Simulation summary

DFT-r2SCAN predicts that cubic scandium tin oxide (Sc₆Sn₂O) (Fm3̄m) has a theoretical bandgap energy of 0.00 eV.
DFT-HSE06 predicts that tetragonal barium sulfide (Ba₂S₃) (I4₁md) has a theoretical bandgap energy of 2.63 eV.
DFT-HSE06 predicts that triclinic Ag₂CdSSe₃Sn (P1) has a theoretical bandgap energy of 1.13 eV.
r2SCANh gives orthorhombic strontium silver oxide (Sr₂AgO₃) (Immm) a theoretical bandgap energy of 0.78 eV.
DD-r2SCANH with spin-orbit coupling gives cubic silver gallium sulfide (AgGa₅S₈) (F4̄3m) a theoretical bandgap energy of 1.21 eV.
DFT-HSE06 gives hexagonal KTe (dipotassium ditelluride) (P6₃/mmc) a theoretical bandgap energy of 0.00 eV.
an optimally tuned hybrid with spin-orbit coupling predicts that monoclinic GaNbO₁₂P₂S (Cc) has a theoretical bandgap energy of 5.97 eV.
DFT-r2SCAN gives orthorhombic copper zinc palladium oxide (CuZnPdO₄) (Imma) a theoretical bandgap energy of 0.13 eV.
an optimally tuned hybrid with spin-orbit coupling gives NaYMgWO6 (Pc) a theoretical bandgap energy of 5.42 eV.
HSEsol gives monoclinic barium tungsten oxide (BaW₂O₆) (C2/m) a theoretical bandgap energy of 2.42 eV.
DD-r2SCANH with spin-orbit coupling predicts that monoclinic barium indium oxide (Ba₈In₈O₁₉) (Cm) has a theoretical bandgap energy of 3.32 eV.
DFT-HSE06 predicts that monoclinic Na₂NbO₁₂PSi₂Zr (Cc) has a theoretical bandgap energy of 4.57 eV.
G0W0 with spin-orbit coupling gives orthorhombic Ga₅Sb₃Te₃ (Pmm2) a theoretical bandgap energy of 0.85 eV.
DD-r2SCANH with spin-orbit coupling predicts that monoclinic barium strontium tungsten oxide (Ba₂SrWO₆) (C2/m) has a theoretical bandgap energy of 5.29 eV.
GW (G0W0@r2SCAN) predicts that rhombohedral bismuth tin selenide (Bi₂SnSe₄) (R3̄m) (start: r²SCAN) has a theoretical bandgap energy of 0.53 eV.
r2SCANh predicts that BaMg40Zn7N32 (Imm2) has a theoretical bandgap energy of 1.59 eV.